DFT results

formula, system, functional, remark, result
amorphous In-Ga oxide (In:Ga = 2:1), "O atom (bonded to 4 In; 3.24 Å from the defect) at interstitial H (charge +1; as a hydroxyl; nearest metals Ga at 2.3 Å, Ga at 2.5 Å, In at 2.7 Å, In at 3.1 Å and In at 3.3 Å)", DFT-r2SCAN, "not checked against measurements; a learned potential made the glass; includes a lasting rearrangement of the glass; without the cell's charged background, about 0.2 eV higher per unit of positive charge; with the core hole its sign may differ", initial-state ΔBE(O 1s) vs. the O mean in the defect-free film 0.24 eV; defect-induced initial-state shift in the O 1s binding energy of the same atom 0.19 eV
Cu-doped Σ7 (321)[1̄11] symmetric tilt grain boundary in fcc Al, "substituting for Al 2.0 Å from the boundary plane, one solute atom per 1.19 nm²", DFT-r2SCAN, this method missed its lab check, "solute segregation energy, referenced to a substitutional site in bulk Al (negative values favour segregation) -0.12 eV"